Simulation summary

We ran r²SCAN+D4 on I incorporated on the Te sublattice (site 4 of 7) in Cd2Hg4ZnTe7 [No. 8] (1 in every 21 substituted) (remark: doubtful) and found that its substitutional energy is 0.4 eV.